Within GGA-PBEsol, Ni8N [Fm-3m] (+1.5% uniaxial strain along [001], other dimensions held) is found to have an average nearest-neighbor distance ⟨d_NN⟩ of 1.989 Å, a minimum distance from N to its nearest neighbors of 1.836 Å and a longest N bond length in the first coordination shell of 1.846 Å. Within r2SCAN meta-GGA, Nb2V2PdIn [Cmm2] (ε = -2.4% along [010], all other strain components zero) is found to have an average nearest-neighbor distance ⟨d_NN⟩ of 2.652 Å, a minimum distance from Pd to its nearest neighbors of 2.669 Å and a longest Pd bond length in the first coordination shell of 3.368 Å. CsNbCl3 [P6_3/mmc] (lattice fixed to that of CsVCl3) was studied in GGA-PBEsol, where its average nearest-neighbor distance ⟨d_NN⟩ equals 2.743 Å and its mean distance d_avg of the 6 nearest atoms from the Nb site equals 2.553 Å. Within GGA-PBEsol, CuCoRhF6 [P312] (120° spiral magnetic order) is found to have an average nearest-neighbor distance ⟨d_NN⟩ of 2.034 Å. YbCo2Ga2 [I4/mmm] ((001) biaxial strain, ε_∥ = -3%, ε_⊥ = 0) was studied in r2SCAN meta-GGA, where its average nearest-neighbor distance ⟨d_NN⟩ equals 2.437 Å, its minimum distance from Co to its nearest neighbors equals 2.290 Å and its longest Co bond length in the first coordination shell equals 2.290 Å. Ag4SeO5 [I4/m] (lattice fixed to that of Ag4TeO5) was studied in r2SCAN meta-GGA, where its average nearest-neighbor distance ⟨d_NN⟩ equals 2.023 Å and its mean distance d_avg of the 6 nearest atoms from the Se site equals 1.863 Å. Within r2SCAN meta-GGA, Hg3ZnSe4 [Amm2] (+1.5% biaxial strain in the (100) plane, other dimensions held) is found to have an average nearest-neighbor distance ⟨d_NN⟩ of 2.596 Å, a minimum distance from Hg to its nearest neighbors of 2.667 Å and a longest Hg bond length in the first coordination shell of 2.720 Å. Within r2SCAN meta-GGA, In5AlAs4Sb2 [Pmm2] ([010]–[100] shear strain: +5.4%) is found to have an average nearest-neighbor distance ⟨d_NN⟩ of 2.631 Å, a minimum distance from Al to its nearest neighbors of 2.536 Å and a longest Al bond length in the first coordination shell of 2.651 Å. Within r2SCAN meta-GGA, delafossite PdCoO2 [R-3m] ([1-100]–[0001] shear strain: +3.6%) is found to have an average nearest-neighbor distance ⟨d_NN⟩ of 1.920 Å, a minimum distance from Co to its nearest neighbors of 1.894 Å and a longest Co bond length in the first coordination shell of 1.903 Å. MgCrF5 [C2/c] (on the lattice of MnCrF5) was studied in HSE06 hybrid DFT, where its average nearest-neighbor distance ⟨d_NN⟩ equals 1.936 Å and its mean distance d_avg of the 7 nearest atoms from the Mg site equals 2.224 Å. Ag3Bi2 [C2/m] (lattice fixed to that of Ag3In2) was studied in r2SCAN meta-GGA, where its average nearest-neighbor distance ⟨d_NN⟩ equals 2.754 Å and its mean distance d_avg of the 13 nearest atoms from the Bi site equals 3.185 Å. Within r2SCAN+rVV10, Ti2ZrSe2Te4 [P3m1] ((0001) biaxial strain, ε_∥ = +1.6%, ε_⊥ = 0) is found to have an average nearest-neighbor distance ⟨d_NN⟩ of 2.783 Å, a minimum distance from Ti to its nearest neighbors of 2.661 Å and a longest Ti bond length in the first coordination shell of 2.803 Å.